Simulation summary

r2SCAN+rVV10 run on melt-quenched amorphous germanium-selenium-sulfur (32 at.% Ge, 44 at.% Se and 24 at.% S) (remark: a learned potential made the glass; its conductivities tend to be high) finished: Cahill-Pohl minimum thermal conductivity at 300 K = 0.29 W/(m·K), high-temperature limit of the Cahill-Pohl minimum thermal conductivity = 0.29 W/(m·K), longitudinal sound speed c_L = 2.37 km s⁻¹, transverse elastic wave velocity = 1.31 km s⁻¹
r2SCAN+rVV10 run on melt-quenched amorphous Si37Ca2.4O29.1N31.5 (remark: a learned potential made the glass; this method failed its lab check; its conductivities tend to be low) finished: vibrational thermal conductivity at 100 K in the Allen–Feldman model = 0.456 W/(m·K), vibrational thermal conductivity at 150 K in the Allen–Feldman model = 0.710 W/(m·K), vibrational thermal conductivity at 200 K in the Allen–Feldman model = 0.901 W/(m·K), vibrational thermal conductivity at 250 K in the Allen–Feldman model = 1.05 W/(m·K), vibrational thermal conductivity at 400 K in the Allen–Feldman model = 1.30 W/(m·K), vibrational thermal conductivity at 500 K in the Allen–Feldman model = 1.40 W/(m·K)
DFT-r2SCAN run on amorphous Co78Ta11C6Mo5 (remark: a learned potential made the glass) finished: mass density = 10.2 g cm⁻³
r2SCAN+rVV10 run on amorphous In55Zn35Al10 oxide (remark: a learned potential made the glass) finished: mean Z*_Al = 2.73 e, mean Z*_In = 3.19 e, mean Z*_O = -2.09 e, mean Z*_Zn = 2.12 e